Computed values

| Formula | Symmetry | System | Method | Result |
|---|---|---|---|---|
| Ba$_{2}$Zr$_{3}$O$_{8}$ | #12 | electrons in the conduction band | HSE06+SOC | thermoelectric power (TEP) at 900 K with doping of 1e+18 per cubic centimetre -738 uV/K; thermoelectric power (TEP) at 900 K with doping of 1e+19 per cubic centimetre -540 uV/K; thermoelectric power (TEP) at 900 K with doping of 1e+20 per cubic centimetre -344 uV/K; thermoelectric power (TEP) at 900 K with doping of 1e+21 per cubic centimetre -168 uV/K |
| Sc(H$_{2}$PO$_{4}$)$_{3}$ | #161 | - | r2SCAN | vibrational Helmholtz energy A$_{vib}$ at 50 K 152 meV per atom; vibrational Helmholtz energy A$_{vib}$ at 100 K 150 meV per atom; vibrational Helmholtz energy A$_{vib}$ at 200 K 143 meV per atom; vibrational Helmholtz energy A$_{vib}$ at 298 K 130 meV per atom; vibrational Helmholtz energy A$_{vib}$ at 600 K 64 meV per atom; vibrational Helmholtz energy A$_{vib}$ at 1000 K -68 meV per atom |
| anti-Ruddlesden-Popper Ca$_{4}$Sb$_{2}$O | #139 | - | r2SCAN+rVV10 | c$_{v}$ at 298 K 0.387 J/(g K) |
| Sr$_{3}$AcMn$_{2}$O$_{8}$ | #38 | evaluated at temperature T = 600 K | r2SCAN+U | percentage ratio of third-order to harmonic forces under classical thermal sampling 20; Γ$_{4ph}$ as a percentage of Γ$_{total}$ for heat-carrying phonons 10; percentage of κ$_{lat}$ carried by phonon coherences 24 |